Calculated properties

At the DFT (r2SCAN) level, an In atom (bonded to 5 O; to 6 O without the defect; 2.60 Å from the defect) at an O vacancy holding one H (charge -1; as H on metal; the missing O was bonded to 2 In and 1 Ga; nearest metals Ga at 1.5 Å, In at 2.0 Å, In at 2.6 Å, In at 3.2 Å and Ga at 3.2 Å) in a-In-Ga-O (cation ratio In:Ga = 2:1) (remark: such values missed their lab check, which had only other elements; a learned potential made the glass; it may ionize in a larger cell; metals trap two of the electrons, and in HSE06 such forms are almost never as stable as charge +1; the sign means little, as η is near 1) shows a quadrupole coupling C_Q of ¹¹⁵In of -176 MHz and a field-gradient asymmetry η of 0.98.
According to LAK on r2SCAN geometries, an In atom (bonded to 5 O; 2.66 Å from the defect) at interstitial H (charge +1; as a hydroxyl; nearest metals Zn at 2.3 Å, In at 2.6 Å, In at 2.7 Å, In at 2.8 Å and In at 3.0 Å) in a-In-Zn-O (cation ratio In:Zn = 2:1) (remark: such values missed their lab check, which had only other elements; a learned potential made the glass; the sign means little, as η is near 1) has a quadrupole coupling C_Q of ¹¹⁵In of -208 MHz.
According to HSE06 on r2SCAN geometries, an In atom (bonded to 5 O; 3.85 Å from the defect) at an O vacancy holding one H (charge -1; as H on metal; the missing O was bonded to 1 In and 3 Zn; nearest metals In at 1.6 Å, Zn at 2.0 Å, Zn at 2.0 Å, Zn at 2.2 Å and Zn at 3.1 Å) in amorphous In-Ga-Zn-O (In:Ga:Zn = 2:1:3) (remark: such values missed their lab check, which had only other elements; a learned potential made the glass; it may ionize in a larger cell; metals trap two of the electrons, and in HSE06 such forms are almost never as stable as charge +1) has a quadrupole coupling C_Q of ¹¹⁵In of 136 MHz.
According to HSE06 on r2SCAN geometries, an In atom (bonded to 5 O; 3.34 Å from the defect) at an O vacancy with two H 2.1 and 4.1 Å away (charge +2; as one H on metal and a hydroxyl; the missing O was bonded to 1 In and 2 Ga; the metals nearest to the vacant site are Ga at 2.4 Å, In at 2.5 Å, Ga at 2.6 Å, In at 3.2 Å and In at 3.3 Å) in amorphous In-Ga-Zn oxide (In:Ga:Zn = 3:2:1) (remark: such values missed their lab check, which had only other elements; a learned potential made the glass) has a quadrupole coupling C_Q of ¹¹⁵In of -216 MHz.
According to HSE06 on r2SCAN geometries, an In atom (bonded to 5 O; to 4 O without the defect; 3.32 Å from the defect) at interstitial H (charge -1; as a hydroxyl; nearest metals Ga at 2.3 Å, In at 2.6 Å, In at 2.8 Å, Ga at 3.0 Å and In at 3.3 Å) in a-In-Ga-O (cation ratio In:Ga = 3:1) (remark: such values missed their lab check, which had only other elements; a learned potential made the glass; the structure isn't a minimum in HSE06; it may ionize in a larger cell; metals trap two of the electrons, and in HSE06 such forms are almost never as stable as charge +1; includes a lasting rearrangement of the glass) has a quadrupole coupling C_Q of ¹¹⁵In of -139 MHz.
According to r2SCAN with semicore states, an In atom (bonded to 6 O at 2.11 to 2.31 Å) in amorphous In-Zn oxide (In:Zn = 5:1) (defect-free, quenched sample 5) (remark: such values missed their lab check, which had only other elements; a learned potential made the glass; the sign means little, as η is near 1) has a quadrupole coupling C_Q of ¹¹⁵In of 174 MHz.